First-principles data

When the Zn vacancy in indium gallium zinc oxide [No. 160] (ordered approximant, 1e20 defects/cc, each with charge -2, excl. free-carrier scattering, directional avg.) is calculated with HSE06 (partly with r2SCAN force constants) + T-matrix and Boltzmann transport (remark: the same calculation in r2SCAN missed its lab check on dopants that give free carriers; the defect's scattering is probably a little low; the real, disordered material conducts heat much less well; a lower structure may have been missed; this charge state may not be the stable one), the lattice thermal conductivity at 200 K is 29.4 W/(m K), the lattice thermal conductivity at 400 K is 14.2 W/(m K) and the lattice thermal conductivity at 600 K is 9.50 W/(m K).
When the CHCHO/Ru(10-11) adsorption system is calculated with rev-vdW-DF2, the net Bader charge on the adsorbate is -0.75 e, the work function change on adsorption (one adsorbate per 0.93 nm²) is -0.33 eV and the highest harmonic wavenumber of the adsorbate is 3015 cm-1.